the Σ9 (110)/(-7-78)[1-10] asymmetric tilt grain boundary in bcc Ta by r²SCAN (remark: may depend on the cell's size) => shortest Ta-Ta distance 2.58 Å